Calculated properties

| compound | space group | system | theory | remark | substitution energy [eV] |
|---|---|---|---|---|---|
| A15 Nb3Pb | - | substitutional Ga on the Pb site (Ga(Pb)), substituted fraction x = 1/8 | GGA-PBEsol | - | -1.04 |
| HfWTi2O8 | Cmm2 | substitutional In on the Ti site (In(Ti)) (site 2 of 2), substituted fraction x = 1/4 | r²SCAN | doubtful: it includes the strain energy of another functional's geometry | 3.79 |
| rhombohedral alite (Ca3SiO5) | - | substitutional As on the O site (As(O)) (site 1 of 9), substituted fraction x = 1/15 | SevenNet-l3i5 (machine-learned potential) | - | 6.86 |
| GaSc2N3 | P-3m1 | Sn substituting for Ga, 1 in 4 | GGA-PBE | - | 1.24 |